DFT (r2SCAN) predicts that Cu4PdCo3 (P4/mmm) has a shear modulus of 67 GPa and a Young's modulus of 179 GPa.
DFT (r2SCAN) gives Fe4Mn3CrTi3Zr (R3m) a magnetic moment of 0.87 μB/atom.
hybrid DFT (HSE06) predicts that NaPF6 (Fm-3m) has a bulk modulus calculated with the HSE06 hybrid functional of 23 GPa, a shear modulus calculated with the HSE06 hybrid functional of 10 GPa and an elastic modulus E at the HSE06 level of 26 GPa.
r2SCAN+rVV10 gives Co5SiP2 (P4/nmm) a volume of 10.8 Å³ per atom.